SiCl4 adsorbed on fluorinated monoclinic HfO2(-111), with 18.3 F per nm², coverage 0.76 per nm², intact
functional: r2SCAN+rVV10
remark: the surface is metastable, as it has a lower form
deformation energy of the surface: 0.01 eV
adsorbate strain energy (distortion/interaction analysis): 0.01 eV
interaction energy of the strained adsorbate and surface in the distortion/interaction analysis: -0.48 eV
nonlocal vdW term of the adsorption energy: -0.34 eV
change in vibrational zero-point energy (ZPE) due to adsorption: 0.01 eV
highest harmonic wavenumber of the adsorbate: 619 cm^-1

O2/a-SiO2 (dried surface, strained exposed Si, 1.4 free OH nm⁻²), coverage 0.69 × 10¹⁴ cm⁻², molecular state
functional: r2SCAN+rVV10
remark: one small patch, and a learned potential made the glass; the surface is metastable, as it has a lower form
deformation energy of the surface: 0.00 eV
adsorbate strain energy (distortion/interaction analysis): 0.00 eV
interaction energy of the strained adsorbate and surface in the distortion/interaction analysis: -0.22 eV
nonlocal vdW term of the adsorption energy: -0.16 eV
change in vibrational zero-point energy (ZPE) due to adsorption: 0.02 eV
highest harmonic wavenumber of the adsorbate: 1617 cm^-1